Relaxed structures from a DFT study of the aqueous cleavage of the Ge-Ge bond of GeH(GeH3)(OH)-GeH3 (a cluster model of germanium) by water (helped by NH3); 3 further explicit waters

They can include metastable forms and fragments. Learned potentials proposed many of the starting structures.

The reactants' complex (3 Ge, 19 H, 1 N and 5 O atoms, singlet), relaxed in B3LYP-D4 in a continuum of water:
28
pbc="F F F"
O -0.087 0.225 1.009
Ge -0.438 -1.495 0.456
Ge 1.386 -2.072 -1.055
Ge -2.675 -1.516 -0.522
O 0.642 1.876 -1.046
N -2.203 1.262 2.335
O 2.464 0.54 1.848
O -0.655 0.973 -3.285
O 3.363 1.24 -0.658
H 0.314 1.305 -0.307
H -0.397 -2.366 1.737
H 1.359 -1.186 -2.312
H 2.747 -1.905 -0.352
H 1.229 -3.546 -1.482
H -3.736 -1.172 0.544
H -2.989 -2.912 -1.098
H -2.78 -0.481 -1.659
H -0.867 0.62 1.528
H 1.611 1.706 -1.045
H -2.664 0.561 2.92
H -2.907 1.598 1.673
H -1.973 2.05 2.946
H 1.499 0.452 1.624
H 2.514 1.278 2.474
H -0.166 1.284 -2.482
H -1.269 0.305 -2.944
H 3.555 0.404 -1.111
H 3.123 0.973 0.264

The products' complex (3 Ge, 19 H, 1 N and 5 O atoms, singlet), relaxed in B3LYP-D4 in a continuum of water:
28
pbc="F F F"
O 0.091 0.102 -0.582
Ge -0.954 -1.01 0.41
Ge -1.684 0.303 2.327
Ge 3.04 -1.213 1.487
O 1.273 2.206 0.723
N 1.808 -1.149 -2.222
O -2.353 -1.48 -0.645
O -3.79 0.867 -1.058
O -1.416 2.089 -1.665
H 0.73 -0.383 -1.216
H -0.201 -2.335 0.608
H -2.103 1.7 1.838
H -2.886 -0.391 2.993
H -0.538 0.434 3.344
H 2.729 -2.408 0.57
H 3.508 -0.02 0.636
H 1.777 -0.822 2.27
H 0.879 1.419 0.276
H 2.062 1.861 1.165
H 2.759 -0.8 -2.078
H -2.942 -0.704 -0.807
H 1.836 -2.155 -2.038
H 4.156 -1.603 2.473
H -4.346 0.868 -1.852
H 1.597 -1.035 -3.216
H -2.986 1.391 -1.305
H -0.819 1.387 -1.297
H -1.227 2.879 -1.137

An intermediate (3 Ge, 19 H, 1 N and 5 O atoms, singlet), relaxed in B3LYP-D4 in a continuum of water:
28
pbc="F F F"
O -1.042 -1.47 -1.062
Ge -0.521 -0.292 0.597
Ge -2.25 -1.321 1.971
Ge 1.739 -1.213 0.657
O -0.043 1.13 2.004
N 1.719 2.659 0.709
O 1.66 1.865 -2.026
O -3.613 -0.967 -1.561
O 0.741 -0.596 -2.799
H -0.916 -2.412 -0.871
H -0.879 0.892 -0.319
H -3.634 -0.684 1.7
H -1.954 -1.162 3.48
H -2.376 -2.832 1.668
H 1.865 -2.541 -0.124
H 2.776 -0.226 0.073
H 2.159 -1.486 2.122
H 0.313 0.724 2.809
H 1.03 2.062 1.292
H 1.676 2.366 -0.294
H 1.48 3.652 0.785
H 2.674 2.524 1.056
H 1.182 2.49 -2.591
H 1.309 0.972 -2.279
H -3.993 -0.767 -0.693
H -2.651 -1.174 -1.369
H 1.485 -1.216 -2.776
H 0.062 -0.979 -2.158

An intermediate (3 Ge, 19 H, 1 N and 5 O atoms, singlet), relaxed in B3LYP-D4 in a continuum of water:
28
pbc="F F F"
O 1.508 1.026 0.209
Ge 1.626 0.242 -1.433
Ge 2.517 -2.018 -1.301
Ge 0.773 -1.29 2.506
O -1.389 2.464 -2.107
N -1.719 -1.286 -0.239
O -2.238 0.676 1.735
O -0.656 2.593 0.528
O -0.082 0.052 -2.042
H 1.379 0.338 0.926
H 2.306 1.322 -2.292
H 1.392 -2.961 -0.848
H 3.678 -2.054 -0.294
H 3.022 -2.442 -2.693
H -0.019 -2.548 1.9
H -0.471 -0.807 3.408
H 1.463 -2.124 3.682
H -1.16 2.662 -1.167
H -0.942 3.15 -2.627
H -2.54 -1.708 -0.682
H -2.012 -0.569 0.467
H -1.179 -2.013 0.248
H -1.68 0.281 2.43
H -1.696 1.419 1.374
H -0.43 3.413 0.993
H 0.194 2.079 0.443
H -1.11 -0.823 -0.963
H -0.533 0.926 -2.162
